First-principles data

Task: estimate the r²SCAN result for Y2Zn3 [Cmcm, #63].
Answer: bulk elastic modulus 69 GPa

Q: What does HSE06 give for orthorhombic Ag2CrO4?
A: The theoretical direct gap Eg^dir is 2.55 eV.

Q: What does HSE06 give for LiBeP [F-43m, #216]?
A: The formation enthalpy is -0.6 eV atom⁻¹.

Q: What does r2SCAN+U give for AlW3O8 [P-1, #2]?
A: The crystal density is 9.15 g cm⁻³ and the energy relative to the most stable decomposition products is 55 meV per atom.

Q: What does r²SCAN give for TmTaGe [P4/nmm, #129]?
A: The bulk elastic modulus is 120 GPa.

Task: estimate the r²SCAN result for Gd7YGa8O24 [Cm, #8].
Answer: bulk elastic modulus 197 GPa

Task: estimate the r²SCAN result for PuFeAl4(101) [Pmma, #51].
Answer: specific surface energy 1.6 J m-2

Q: What does r²SCAN give for Rb2Sb4S7(30-2) [P21/c, #14]?
A: The specific surface energy is 0.2 J m-2.

Q: What does r2SCAN+rVV10 give for La2SnSe [I41/amd, #141]?
A: The crystal density is 6.17 g cm⁻³, the energy relative to the most stable decomposition products is 11 meV per atom, the cohesive energy of the solid is 5.24 eV atom⁻¹ and the DOS(EF) is 0.22 per eV per atom.

Task: estimate the r2SCANh result for Zn15SnTa8N24 [P1].
Answer: theoretical band gap in the presence of spin-orbit coupling 1.55 eV, crystal density 7.79 g cm⁻³ and energy relative to the most stable decomposition products 57 meV per atom

Q: What does LDA give for W3Si4 [I4/mmm, #139]?
A: The magnetization M is 0.0 μ_B/atom.

Q: What does HSE06 give for ordered Mg0.8Cd0.2Se [Cmc21, #36]?
A: The theoretical bandgap is 3.1 eV.

Q: What does HSE06 give for RbAgO [I4/mmm]?
A: The theoretical bandgap is 2.9 eV.

Task: estimate the r2SCAN+rVV10 result for KAlTe2(001) [C2/c, #15].
Answer: ionization potential (semilocal DFT) 4.99 eV and semilocal EA 2.51 eV

Q: What does r2SCAN+rVV10 give for SmInS3 [R3c, #161]?
A: The rigidity modulus is 19 GPa and the E is 52 GPa.

Task: estimate the r2SCAN+rVV10 result for Sn5SbTe4 [I4/mmm, #139].
Answer: crystal density 6.59 g cm⁻³, energy relative to the most stable decomposition products 17 meV per atom, cohesive energy of the solid 3.23 eV atom⁻¹ and DOS(EF) 0.24 per eV per atom